[r²SCAN] Au2RbCsS4 in P4/m (remark: doubtful): hole mass (harmonic mean over directions) = 0.843 m_e
[r²SCAN] LiSn3BiTe5 in R3m: hole mass (harmonic mean over directions) = 0.526 m_e
[BLYP] Ag2MgSiS4 in Fmm2 (remark: doubtful): hole mass (harmonic mean over directions) = 1.105 m_e
[LDA] ordered PbS0.2Te0.8 in C2/m (remark: doubtful): hole mass (harmonic mean over directions) = 0.126 m_e
[r²SCAN] W4Zn3MgO16 in C2 (remark: doubtful): hole mass (harmonic mean over directions) = 2.221 m_e
[LDA] SnCdGe2O6 in C2/c: hole mass (harmonic mean over directions) = 1.803 m_e
[rev-vdW-DF2] WMo2Se6 in Cm: hole mass (harmonic mean over directions) = 0.936 m_e
[HSE] Ca2Cs4Cl4IBr3 in Amm2 (remark: doubtful): hole mass (harmonic mean over directions) = 1.939 m_e
[HISS] Al2InScN4 in C2/m (remark: doubtful): hole mass (harmonic mean over directions) = 0.695 m_e
[TASK] Sn2CdMg3O8 in Pm (remark: doubtful): hole mass (harmonic mean over directions) = 7.866 m_e
[r2SCAN+rVV10] MoCu2Se4 in I-42m, ultrathin sheet, 4-layer slab: hole mass (harmonic mean over directions) = 0.789 m_e
[MN15-L] SnGe3S4Se4 in P222: hole mass (harmonic mean over directions) = 2.973 m_e
[TASK] Rb2KCs3S6 in Imm2: hole mass (harmonic mean over directions) = 3.107 m_e
[GGA-PBEsol] K2Zn2ScInCl12 in C2 (remark: doubtful): hole mass (harmonic mean over directions) = 4.087 m_e
[r2SCAN+D3(BJ)] SbTeBr in P3m1, ultrathin sheet, 1 layer thick (remark: doubtful): hole mass (harmonic mean over directions) = 0.778 m_e
[LDA] AlSiO3 in P-31m: hole mass (harmonic mean over directions) = 0.831 m_e